bare anatase TiO2(101), B atom (bonded to 3 F, and to O of the surface) of intact adsorbed BF3, coverage 0.86 per nm² by PBEsol ΔSCF on r²SCAN+rVV10 geometries (remark: its lab check passed, but had no case like this) => B 1s BE (vs. E_vac of the adsorbate-free surface, one-point calibration to experiment) 198.92 eV
bare cubic TaN(100), distorted, B atom (bonded to 3 F, and to N of the surface) of intact adsorbed BF3, coverage 0.65 per nm² by PBEsol ΔSCF on r²SCAN+rVV10 geometries (remark: its lab check passed, but had no case like this; the thin slab distorts; the surface is metastable, as it has a lower form; the slab is probably too thin, so it may be 0.4 eV off) => binding energy of the B 1s photoemission line (zero at the Fermi level, calibrated using one measured line) 194.21 eV
SiO2/4H-SiC (polar faces), added B atom (bonded to 3 C at 1.64 to 1.66 Å; 1.2 Å into the 4H-SiC from the interface at the Si face (0001) of 4H-SiC) at a Si dangling bond (backed by three C) with B in place of the Si (charge 0; 1.2 Å into the 4H-SiC from the interface at the Si face (0001) of 4H-SiC) in a stack by PBEsol ΔSCF on HSE06 geometries (remark: atoms' shifts narrowly missed their lab check; one small model of the interface) => binding-energy separation between the B 1s core level and the 4H-SiC VBM (calibrated with one measured line) 189.68 eV